CaAu5 (F-43m) by r²SCAN → density 14.38 g/cm³, mean distance to the nearest neighbour 2.910 Å, lattice constant a 7.794 Å, mean distance from the Ca site to its 16 nearest neighbours 3.268 Å; vs measured: a = 7.747 Å (C15b)
Ni₃Pb intermetallic (Pm3̄m) by r²SCAN → density 11.94 g/cm³, mean distance to the nearest neighbour 2.661 Å, lattice constant a 3.764 Å, mean distance from the Ni site to its 12 nearest neighbours 2.661 Å
Pb₃MgSe₂Te₂ (R3m) by GGA-PBEsol → density 7.613 g/cm³, mean distance to the nearest neighbour 3.004 Å, lattice constant a 4.328 Å, lattice constant c 42.73 Å, mean distance from the Mg site to its 6 nearest neighbours 2.916 Å
CaAu₂GaAl intermetallic (I4̄m2) by r²SCAN → density 8.697 g/cm³, mean distance to the nearest neighbour 2.722 Å, lattice constant a 4.173 Å, mean distance from the Au site to its 5 nearest neighbours 2.622 Å
Al₄SiGe₃P₄ (Cm) by r²SCAN → density 3.121 g/cm³, mean distance to the nearest neighbour 2.375 Å, lattice constant a 19.43 Å, lattice constant b 3.902 Å, lattice constant c 6.751 Å, β of the conventional cell 96.64 °
ScGa5N6 (P-4m2) by r²SCAN → density 5.540 g/cm³, mean distance to the nearest neighbour 1.970 Å, lattice constant a 3.230 Å, lattice constant c 13.72 Å, mean distance from the Ga site to its 4 nearest neighbours 1.961 Å
MgCd₄S₅ (magnesium cadmium sulfide) (Imm2) by r²SCAN → density 4.245 g/cm³, mean distance to the nearest neighbour 2.506 Å, lattice constant a 4.129 Å, lattice constant b 20.63 Å, lattice constant c 5.824 Å, mean distance from S to its 4 nearest neighbours 2.527 Å
ZrV₃CN₃ (Amm2) by r²SCAN → density 6.383 g/cm³, mean distance to the nearest neighbour 2.032 Å, lattice constant a 3.033 Å, lattice constant b 8.497 Å, lattice constant c 6.017 Å, mean distance from the V site to its 6 nearest neighbours 2.116 Å
BiTe₂ (bismuth telluride) (P1̄) by rVV10 → density 7.157 g/cm³, mean distance to the nearest neighbour 3.156 Å, lattice constant a 4.472 Å, lattice constant b 6.241 Å, lattice constant c 8.006 Å, mean distance from the Te site to its first shell of neighbours 3.289 Å
ZrNi₂P₂ (zirconium nickel phosphide) (I4/mmm) by r²SCAN → density 6.968 g/cm³, mean distance to the nearest neighbour 2.349 Å, lattice constant a 3.692 Å, lattice constant c 9.458 Å, mean distance from the Zr site to its 16 nearest neighbours 2.921 Å
HfZn2Si (P4/mmm) by r²SCAN → density 9.103 g/cm³, mean distance to the nearest neighbour 2.743 Å, lattice constant a 3.879 Å, lattice constant c 4.089 Å, mean distance from the Hf site to its 12 nearest neighbours 2.793 Å
Ru₄AlSn₃ intermetallic (Im3̄m) by r²SCAN → density 10.43 g/cm³, mean distance to the nearest neighbour 2.730 Å, lattice constant a 6.305 Å, mean distance from Al to its 8 nearest neighbours 2.730 Å, mean distance from Sn to its 8 nearest neighbours 2.730 Å
Zr₃NiN (zirconium nickel nitride) (Cmcm) by r²SCAN → density 7.123 g/cm³, mean distance to the nearest neighbour 2.355 Å, lattice constant a 3.311 Å, lattice constant b 11.09 Å, lattice constant c 8.795 Å, mean distance from N to its 6 nearest neighbours 2.286 Å
RbK₂H₃ (rubidium potassium hydride) (Immm) by r²SCAN → density 1.827 g/cm³, mean distance to the nearest neighbour 2.727 Å, lattice constant a 4.004 Å, lattice constant b 5.410 Å, lattice constant c 13.99 Å, mean distance from the K site to its 5 nearest neighbours 2.703 Å
Cd₂Hg₃S₅ (cadmium mercury sulfide) (R3m) by r²SCAN → density 6.358 g/cm³, mean distance to the nearest neighbour 2.555 Å, lattice constant a 4.181 Å, lattice constant c 51.07 Å, mean distance from the S site to its 4 nearest neighbours 2.558 Å
Zr₂Ti₂PbSn intermetallic (I4mm) by r²SCAN → density 7.854 g/cm³, mean distance to the nearest neighbour 2.892 Å, lattice constant a 4.025 Å, lattice constant c 15.76 Å, mean distance from the Sn site to its 9 nearest neighbours 2.907 Å
In3Al4P7 (R3m) by HSE → density 3.508 g/cm³, mean distance to the nearest neighbour 2.403 Å, lattice constant a 3.997 Å, lattice constant c 68.68 Å, mean distance from the P site to its 4 nearest neighbours 2.451 Å
Cu2Ag (Cmcm) by r²SCAN → density 9.653 g/cm³, mean distance to the nearest neighbour 2.530 Å, lattice constant b 4.377 Å, lattice constant c 4.286 Å, mean distance from the Ag site to its 14 nearest neighbours 2.809 Å
AgNaSn2I6 (R3) by HSE → density 4.632 g/cm³, mean distance to the nearest neighbour 3.008 Å, lattice constant a 8.012 Å, lattice constant c 21.85 Å, mean distance from the I site to its 4 nearest neighbours 3.204 Å
Pd₂NiSn intermetallic (P4/mmm) by GGA-PBEsol → density 11.03 g/cm³, mean distance to the nearest neighbour 2.747 Å, lattice constant a 3.891 Å, lattice constant c 3.879 Å, mean distance from the Pd site to its 12 nearest neighbours 2.749 Å
RbClF (I4/mmm) by HSE → density 3.010 g/cm³, mean distance to the nearest neighbour 2.430 Å, lattice constant a 4.020 Å, mean distance from the Rb site to its 5 nearest neighbours 2.838 Å
Ti3Pt4 (I4/mmm) by r²SCAN → density 13.77 g/cm³, mean distance to the nearest neighbour 2.632 Å, lattice constant a 3.347 Å, mean distance from the Pt site to its first shell of neighbours 2.872 Å
InGa₃P₂Sb₂ (Amm2) by r²SCAN → density 5.068 g/cm³, mean distance to the nearest neighbour 2.495 Å, lattice constant a 4.182 Å, lattice constant b 8.310 Å, lattice constant c 11.87 Å, mean distance from the Sb site to its 4 nearest neighbours 2.649 Å
NiZnGe (nickel zinc germanide) (P4/nmm) by r²SCAN → density 7.749 g/cm³, mean distance to the nearest neighbour 2.456 Å, lattice constant a 3.871 Å, lattice constant c 5.627 Å, mean distance from the Zn site to its 10 nearest neighbours 2.678 Å
TaPt₂ intermetallic (I4/mmm) by r²SCAN → density 19.57 g/cm³, mean distance to the nearest neighbour 2.739 Å, mean distance from Ta to its 10 nearest neighbours 2.777 Å
Ag₂CdSiO₄ (I4̄2m) by r²SCAN → density 6.173 g/cm³, mean distance to the nearest neighbour 1.885 Å, lattice constant a 4.645 Å, lattice constant c 10.48 Å, mean distance from the Cd site to its 4 nearest neighbours 2.183 Å
Ga₅In₂As₄Sb₃ (R3m) by r²SCAN → density 5.455 g/cm³, mean distance to the nearest neighbour 2.544 Å, lattice constant a 4.238 Å, lattice constant c 72.99 Å, mean distance from the In site to its 4 nearest neighbours 2.690 Å
Mg3AlGaSe6 (R3m) by r²SCAN → density 3.965 g/cm³, mean distance to the nearest neighbour 2.518 Å, lattice constant a 4.001 Å, lattice constant c 58.31 Å, mean distance from the Se site to its first shell of neighbours 2.600 Å
Heusler Fe₂GaV by GGA-PBEsol → density 8.586 g/cm³, mean distance to the nearest neighbour 2.444 Å, mean distance from V to its 8 nearest neighbours 2.444 Å
MgRhZnGa intermetallic (F4̄3m) by r²SCAN → density 7.452 g/cm³, mean distance to the nearest neighbour 2.668 Å, lattice constant a 6.161 Å, mean distance from the Zn site to its 8 nearest neighbours 2.668 Å
BaCdLa₂O₅ (barium cadmium lanthanum oxide) (Immm) by r²SCAN → density 6.577 g/cm³, mean distance to the nearest neighbour 2.347 Å, lattice constant a 4.081 Å, lattice constant b 6.101 Å, lattice constant c 12.32 Å, mean distance from the Cd site to its 2 nearest neighbours 2.041 Å
MgHe₂TiF₆ (Fm3̄m) by r²SCAN → density 2.811 g/cm³, mean distance to the nearest neighbour 2.053 Å, lattice constant a 7.713 Å, mean distance from the Mg site to its 6 nearest neighbours 1.986 Å